Q: What does PBE give for NbW in Pm-3m?
A: The B0 is 236 GPa.

Task: estimate the PBE result for CdPdO2 in Pmna.
Answer: B0 125 GPa

Task: estimate the rSCAN result for WMoPt2 in Pmm2.
Answer: B0 311 GPa

Task: estimate the PET-OMat-S (machine-learned potential) result for PbSn2SSe2 in P-3m1, No. 164.
Answer: B0 49 GPa

Task: estimate the Stillinger-Weber (force field) result for Cd4SSeTe2 in R3m.
Answer: B0 48 GPa

Task: estimate the PBE result for Nb2W3 in Fmmm.
Answer: B0 246 GPa

Q: What does SevenNet-l3i5 (machine-learned potential) give for ScInAl2O6 in R3, No. 146?
A: The B0 is 193 GPa.

Task: estimate the PET-MAD-S 1.6 (machine-learned potential) result for Ta2AsP in P-6m2.
Answer: B0 164 GPa